DFT results

We ran HSE06 on r2SCAN geometries on an O atom (bonded to 1 In, 2 Ga and 1 Zn; 2.70 Å from the defect) at interstitial H (charge +1; as a hydroxyl; nearest metals Zn at 2.3 Å, Ga at 2.4 Å, Zn at 2.8 Å, Zn at 2.9 Å and Zn at 3.1 Å) in amorphous InGaZnO4 with a low mass density of 5.53 g cm⁻³ (remark: such values missed their lab check; a learned potential made the glass) and found that its nuclear quadrupole coupling constant C_Q of ¹⁷O is -4.08 MHz.